Calculated properties

Q: What does PBEsol give for zinc oxide (112̄0) (space group R3m) (9.7 Å film)?
A: The surface formation energy is 1.0 J/m2.

Task: estimate the vdW-DF3-opt1 result for CoCuIn₃ (112̄0) (space group P3m1) (4.4 Å film) (remark: doubtful: it includes the strain energy of another functional's geometry).
Answer: surface formation energy 1.0 J/m2

Q: What does HSE06 give for BeAg₂SnSe₄ (100) (space group I4̄) (8.8 Å film) (remark: doubtful: it includes the strain energy of another functional's geometry)?
A: The surface formation energy is 0.6 J/m2.

Q: What does MACE-MPA-0 (machine-learned potential) give for TaRuCo (101̄0) (space group P6₃/mmc) (7.3 Å film)?
A: The surface formation energy is 2.7 J/m2.

Q: What does PBEsol+U give for Y₆NiBr₁₀ (001) (space group P1̄) (8.3 Å film) (remark: doubtful: it includes the strain energy of another functional's geometry)?
A: The surface formation energy is 0.1 J/m2.

Q: What does PBEsol give for LaFeSn₃ (100) (space group I4mm) (7.0 Å film)?
A: The surface formation energy is 1.0 J/m2.

Q: What does SCAN+rVV10 give for the (010) surface of IrB (space group Pnma) (7.6 Å film) (remark: doubtful: it includes the strain energy of another functional's geometry)?
A: The surface formation energy is 2.8 J/m2.

Q: What does HSE06 give for Ba₂Pt₂Al (112̄0) (space group R3̄m) (8.7 Å film) (remark: doubtful: it includes the strain energy of another functional's geometry)?
A: The surface formation energy is 0.6 J/m2.

Task: estimate the HSE12 result for Sr₂AgZn (110) (space group P4/mmm) (8.2 Å film) (remark: doubtful: it includes the strain energy of another functional's geometry).
Answer: surface formation energy 0.5 J/m2

Q: What does HSEsol give for the (11-20) surface of CoPtNi3 (space group R3m) (5.1 Å film) (remark: doubtful: it includes the strain energy of another functional's geometry)?
A: The surface formation energy is 2.1 J/m2.

Task: estimate the PBEsol result for Y₆GaAs₂ (101̄0) (space group P6̄2m) (13.6 Å film).
Answer: surface formation energy 0.8 J/m2

Task: estimate the GAM result for DyPd₂In (110) (space group Fm3̄m) (4.7 Å film).
Answer: surface formation energy 0.7 J/m2

Task: estimate the r2SCAN result for the (11-20) surface of MgLaPd4In2 (space group R-3m) (6.8 Å film).
Answer: surface formation energy 1.1 J/m2

Q: What does PBEsol give for AgCu₂Zn₃ (110) (space group P4/mmm) (6.0 Å film)?
A: The surface formation energy is 1.3 J/m2.

Q: What does PET-OMat-S (machine-learned potential) give for the (100) surface of BaAgSi (space group Immm) (6.7 Å film)?
A: The surface formation energy is 0.6 J/m2.

Task: estimate the SG4 result for the (110) surface of Ta3In (space group P4/mmm) (12.1 Å film).
Answer: surface formation energy 2.2 J/m2

Task: estimate the EAM (force field) result for Ni₃CuAl₃ (112̄0) (space group R3m) (4.0 Å film).
Answer: surface formation energy 1.5 J/m2

Q: What does HSE06 give for VPdAu (110) (space group I4mm) (3.9 Å film) (remark: doubtful: it includes the strain energy of another functional's geometry)?
A: The surface formation energy is 1.2 J/m2.

Task: estimate the PET-OMat-S (machine-learned potential) result for Zr₃Ti₃Ge₂Si (101̄0) (space group P6̄2m) (12.1 Å film).
Answer: surface formation energy 1.9 J/m2

Task: estimate the PBEsol result for thallium arsenic selenide (112̄0) (space group R3m) (14.7 Å film).
Answer: surface formation energy 0.3 J/m2

Q: What does SOGGA give for Ti₅V₃C₂N₂ (010) (space group Cm) (3.4 Å film) (remark: doubtful: it includes the strain energy of another functional's geometry)?
A: The surface formation energy is 2.7 J/m2.

Q: What does HSEsol give for Cs₂Zn₂STe₂ (110) (space group C2/m) (8.2 Å film) (remark: doubtful: it includes the strain energy of another functional's geometry)?
A: The surface formation energy is 0.2 J/m2.

Task: estimate the PBEsol result for Au₆Cu₃Ga₂ (100) (space group P1̄) (4.6 Å film).
Answer: surface formation energy 1.1 J/m2

Q: What does HSE06 give for MgNbPt₂ (110) (space group P4/mmm) (6.1 Å film) (remark: doubtful: it includes the strain energy of another functional's geometry)?
A: The surface formation energy is 2.0 J/m2.